DFT results

Task: estimate the r²SCAN+rVV10 with HSE06 band edges result for an As-on-In antisite in CuAu-ordered AlInAs₂ (remark: further charges may be stable).
Answer: zero-phonon line (ZPL) for electron capture at q = +1 0.82 eV, Franck–Condon shift for electron capture at charge +1 0.18 eV, mean phonon energy of the q → q − 1 electron-capture transition with q = +1 27 meV, Huang–Rhys factor S (lower bound, electron capture, q = +1) 6.7, classical barrier for nonradiative electron capture in the +1 charge state 0.55 eV and luminescence band maximum for radiative capture of an electron by the defect with charge +1 0.64 eV